According to PET-MAD-S 1.6 (machine-learned potential), GaAl2P3 [P3m1] has a volume of 20.4 Å^3/atom. At the PET-OMAD-S+D3(BJ) (machine-learned potential) level, ordered Mg0.5Cd0.5Te [I-42d] shows a volume of 32.5 Å^3/atom. At the MACE-MPA-0 (machine-learned potential) level, Sb2FeGaO6 [R3] shows a volume of 13.5 Å^3/atom. According to PET-OMat-S (machine-learned potential), LiAg2BN2 [I4/mmm] has a volume of 14.2 Å^3/atom. At the PET-MAD-S 1.6 (machine-learned potential) level, CuPt-ordered GaP0.5As0.5 [R3m] shows a volume of 21.5 Å^3/atom. According to RPBE, HfSi2O6 [C222] has a volume of 17.5 Å^3/atom. According to PET-MAD-S 1.6 (machine-learned potential), Zr2Nb3N5 [R-3m] (at 1.5 GPa) has a volume of 11.3 Å^3/atom. According to PET-OMat-S (machine-learned potential), AgFeNiAl [F-43m] has a volume of 13.8 Å^3/atom. At the PET-MAD-S 1.6 (machine-learned potential) level, IrPtSi2 [P21/m] (+1% biaxial strain in the (010) plane) shows a volume of 14.9 Å^3/atom. According to LDA, Ag2Li2PF [P4mm] (at 10 GPa) has a volume of 12.2 Å^3/atom. At the MACE-MPA-0 (machine-learned potential) level, Sr2ScMnO5F [Pmmm] (remark: not the ground state) shows a volume of 12.9 Å^3/atom. According to PBE, HfNiGe2Si2 [F222] (at 1.5 GPa) has a volume of 15.5 Å^3/atom. According to LDA, rock-salt GeC [Fm-3m] has a volume of 10.0 Å^3/atom. According to optB88-vdW, SnCdO2 [P4mm] has a volume of 17.5 Å^3/atom. At the PBEsol level, ordered Ge0.125Si0.875 [Pm] shows a volume of 20.3 Å^3/atom. At the PBEsol level, Fe2Co3Pt [Cmmm] (-1.6% biaxial strain in the (100) plane) shows a volume of 11.4 Å^3/atom.